Computed values

With SevenNet-0 (machine-learned potential), we obtain for the indium gallium aluminum oxide In2GaAlO6 (#187) an atomic volume of 11.6 Å³/atom.
Calculations on the Sc-V-Bi compound Sc3V3Bi2 (#38) (pressurized to 2 GPa) with PBE (remark: doubtful) yield an atomic volume of 19.5 Å³/atom.
With SevenNet-l3i5 (machine-learned potential), we obtain for the Co-Pt-Ni-Al compound CoPtNi2Al4 (#139) (ε_biax = -0.5% in the (001) plane) an atomic volume of 12.7 Å³/atom.
Calculations on the Co-Ni-Sn compound CoNi2Sn6 (#139) (ε_biax = -1.6% in the (001) plane) with CHGNet 0.3.0 (machine-learned potential) yield an atomic volume of 20.0 Å³/atom.